Within PET-OMat-S (machine-learned potential), the (11-20) surface plane of CoCu<sub>2</sub>Al in #160 (5.2 Å film) is found to have a γ<sub>surf</sub> of 1.6 J/m².
A Zr dopant on a Sn site (Zr<sub>Sn</sub>) in NiAs-type IrSn (12.5% Zr) was studied in r2SCAN-L, where its electronic density of states near the Fermi level (within about 0.4 eV) equals 0.470 states/eV per atom.
Within LDA, Ga<sub>4</sub>N<sub>3</sub>P in #160 is found to have an electronic density of states near the Fermi level (within about 0.4 eV) of 0.061 states/eV per atom.
Within PBEsol+D3(BJ), a neutral native Mg interstitial (Mg<sub>i</sub>) in MgCd<sub>2</sub>SnO<sub>4</sub> in #38 (32-atom cell, from the pure elements) (remark: doubtful: it includes the strain energy of another functional's geometry) is found to have an E<sub>f</sub> of -0.9 eV.
The (100) surface plane of V<sub>7</sub>Rh in #139 (8.4 Å film) was studied in PBEsol, where its E<sub>vac</sub> − E<sub>F</sub> equals 4.7 eV.
Within HSE06, the (10-10) surface plane of V<sub>3</sub>Mo<sub>3</sub>Sb<sub>2</sub> in #155 (10.1 Å film) is found to have a computed VBM–CBM gap of 0.0 eV.
Within r2SCAN, a P dopant on an O site (P<sub>O</sub>) (5-fold site) in orthorhombic barium metaplumbate (1 in 18) is found to have a total spin magnetic moment of the cell of 1 Bohr magnetons and a maximum atom-resolved spin moment of 0.553 Bohr magnetons.
Within LDA, BaRh2In in R-3m is found to have an enthalpy of formation of -0.3 eV per atom.
Within WC, a Se dopant on a Cl site (Se<sub>Cl</sub>) in Rb<sub>2</sub>TiCl<sub>4</sub>Br<sub>2</sub> in #139 (1 in 16) (remark: doubtful: it includes the strain energy of another functional's geometry) is found to have a substitution energy E<sub>sub</sub> of 2.8 eV.
Ti<sub>5</sub>InBi<sub>2</sub> in #15 was studied in HSE06, where its electronic density of states near the Fermi level (within about 0.4 eV) equals 0.593 states/eV per atom.
A Zn dopant on a Cu site (Zn<sub>Cu</sub>) in AgCu<sub>2</sub>I<sub>4</sub> in #111 (1 in 8) was studied in rev-vdW-DF2, where its electronic density of states near the Fermi level (within about 0.4 eV) equals 0.695 states/eV per atom.
Within SevenNet-l3i5 (machine-learned potential), Ca substituting for Mg (next to 1 Bi, 1 In and 10 Mg) in Mg14InBi in P-6m2 (1 in 42) is found to have a substitution energy E<sub>sub</sub> of -0.3 eV.